r²SCAN run on a-InGaZnO4 obtained at a quenching rate of 3 K ps⁻¹, O atom (bonded to 1 Ga and 2 Zn; 2.87 Å from the defect) at interstitial H (charge -1; as a hydroxyl; nearest metals Ga at 2.4 Å, Zn at 2.5 Å, Zn at 2.9 Å, Zn at 2.9 Å and Ga at 3.1 Å) (remark: not checked against measurements; a learned potential made the glass; metals trap two of the electrons, and in HSE06 such forms are almost never as stable as charge +1; without the cell's charged background, about 0.2 eV higher per unit of positive charge; with the core hole its sign may differ) finished: initial-state oxygen 1s core-electron binding energy minus its mean value in the film without defects = -0.14 eV, O 1s binding energy shift without final-state effects, relative to the same atom in the absence of the defect = 0.15 eV